Simulation summary

| Compound | Symmetry | Case | Theory | Remark | Principal ¹¹⁵In hyperfine value (smallest in size) [MHz] | Principal ¹¹⁵In hyperfine value (middle in size) [MHz] | Principal ¹¹⁵In hyperfine value (largest in size) [MHz] |
|---|---|---|---|---|---|---|---|
| GaInO4Zn | P2/m, #10 | Sn_Ga–V_Zn, Ga and Zn ordered in rows, charge 0, spin 1/2, about C1 symmetry, nucleus: In with 6 O at 2.13 to 2.21 Å, 2.2 Å from the atom with the most spin | HSE06 hybrid DFT | this charge is never the stable one; the isotropic part lacks core polarization | -132 | -133 | -136 |
| bixbyite In2O3 | - | Fe_In, charge 0, spin 5/2, on the In site with 6 O at a mean 2.19 Å, about C2 symmetry, nucleus: In with 6 O at 2.13 to 2.24 Å, 3.82 Å from the atom with the most spin, mean of 2 alike | HSE06 hybrid DFT | the isotropic part lacks core polarization | 1.12 | 1.29 | 3.17 |